First-principles data

formula, symmetry, case, method, calculated band gap [eV]
SbTe5, P2/m, +3% isotropic strain within the (001) plane, revTPSS, 0.00
ordered Cs0.5Rb0.5Br, P-6m2, "(1,1) superlattice", TASK, 7.20
Zn4BeS4Te, R3m, "ε_[11-20] = -3.6%, uniaxial", HISS, 1.24
Al3GaBAs5, R3m, -, DFT-PBEsol, 0.20
PdCs2S2, Immm, -, DFT-HSE06, 2.25
SnCdCu2STe3, Cm, P = 1.5 GPa, DFT (LDA), 0.00
In5Mg3Pd4, P-43m, -, DFT-r2SCAN, 0.00
AlCuNiZr, F-43m, "under biaxial strain of +1.5% in the (001) plane, other dimensions fixed", DFT-PBEsol, 0.00
ordered Mg0.5Cd0.5SnP2, I-4, -, DFT-PBEsol, 0.85
PdNiSn4, P4/mmm, -, HISS+SOC, 0.00
hafnium diphosphide (HfP2), P6/mmm, -, DFT-HSE06, 0.00
ordered Cs0.5KRb0.5AuP, Pm, "under biaxial strain of +2% in the (001) plane, other dimensions fixed", DD-RSH-CAM, 1.91